Mo2AsP (space group #26) was studied in DFT (PBEsol), where its bulk elastic modulus equals 203 GPa.
Y2GaSnGe (space group #8) was studied in MACE-MPA-0 (machine-learned potential), where its bulk elastic modulus equals 67 GPa.
Within DFT (PBEsol), LaAl (space group #63) is found to have a bulk elastic modulus of 56 GPa.
Pd2AuBi4 (space group R-3m) was studied in MACE-MPA-0 (machine-learned potential), where its bulk elastic modulus equals 61 GPa.
Mg3ZnCd2S3Se3 (space group #8) was studied in PET-OMAD-S (machine-learned potential), where its bulk elastic modulus equals 54 GPa.
In6P5As (space group #5) was studied in SevenNet-l3i5 (machine-learned potential), where its bulk elastic modulus equals 60 GPa.
BaY4In5 (space group P4/mmm) was studied in DFT (PBEsol), where its bulk elastic modulus equals 53 GPa.
Na6H2Cl3F (space group #8) was studied in SevenNet-l3i5 (machine-learned potential), where its bulk elastic modulus equals 22 GPa.
Within MACE-MPA-0 (machine-learned potential), Mn3Fe2Co2 (space group #160) is found to have a bulk elastic modulus of 139 GPa.
potarite (PdHg) (space group #123) was studied in r2SCAN meta-GGA, where its bulk elastic modulus equals 129 GPa.
FeCo4 (space group #187) was studied in SevenNet-0 (machine-learned potential), where its bulk elastic modulus equals 154 GPa.
Within MACE-MPA-0 (machine-learned potential), Ba2Zr3O8 (space group #12) is found to have a bulk elastic modulus of 95 GPa.
Within PET-MAD-S 1.6 (machine-learned potential), Ag2SnSSe2 (space group #36) is found to have a bulk elastic modulus of 40 GPa.
HfW3N2 (space group #99) was studied in PET-OMat-S (machine-learned potential), where its bulk elastic modulus equals 288 GPa.
Within DFT (PBEsol), Cd2SiGeP4 (space group #82) is found to have a bulk elastic modulus of 79 GPa.
Within PET-OMAD-S (machine-learned potential), BaAuGa (space group #198) is found to have a bulk elastic modulus of 49 GPa.
Within DFT (PBEsol), VNi3 (space group #194) is found to have a bulk elastic modulus of 242 GPa.
Pd4Au3In2 (space group #12) was studied in DFT (PBEsol), where its bulk elastic modulus equals 165 GPa.
CuNiCo6Al4 (space group #139) was studied in PET-OMat-S (machine-learned potential), where its bulk elastic modulus equals 173 GPa.
Within MACE-MPA-0 (machine-learned potential), Fe7Co5PdNi (space group #99) is found to have a bulk elastic modulus of 188 GPa.
La4Ga2Al (space group #166) was studied in SevenNet-l3i5 (machine-learned potential), where its bulk elastic modulus equals 36 GPa.
Within optPBE-vdW, In4PAsSb2 (space group #38) is found to have a bulk elastic modulus of 42 GPa.
Within HISS, MgHg2STeSe (space group #1) is found to have a bulk elastic modulus of 52 GPa.
Hf3Ti2Se8Te2 (space group #8) was studied in rVV10, where its bulk elastic modulus equals 33 GPa.